First-principles data

1. Cr5Al2C3 (R-3m): derived from r2SCAN and from the RPA on formation and cohesion (on r2SCAN's orbitals) excess of the RPA's formation energy over the functional's -0.025 eV per atom
2. triclinic calcium hydrogen phosphate (No. 1): diffusion Monte Carlo on cohesion (with LDA's fixed nodes, against r2SCAN) correction by diffusion Monte Carlo to the cohesive energy -0.05 eV per atom
3. TiAu4 (I4/m): r2SCAN formation energy -0.31 eV per atom
4. trigonal In1 Ti2 (No. 164): PBEsol+DMFT at 600 K with a fixed double counting, paramagnetic paramagnet's gap by DMFT 0.0 eV, mass enhancement by DMFT 1.46, electronic heat capacity coefficient γ by DMFT, per formula unit 16.1 mJ/(mol K²), largest instantaneous local moment along one axis by DMFT 1.74 μB, paramagnet's largest lasting local moment along one axis by DMFT 0.60 μB
5. orthorhombic Co1 Ge1 Mn2 (No. 44): r2SCAN volume 13.1 Å³ per atom
6. Zn2SnGeP4 (I-4): r2SCAN net magnetic moment 0.00 μB per atom
7. Sr3SiO5 (I4/mcm): the RPA on formation and cohesion (on r2SCAN's orbitals) cohesive energy by the RPA 5.63 eV per atom, formation energy by the RPA -3.26 eV per atom
8. tetragonal Co2 Hf1 Si2 (No. 139): r2SCAN shear modulus 123 GPa, Young's modulus 308 GPa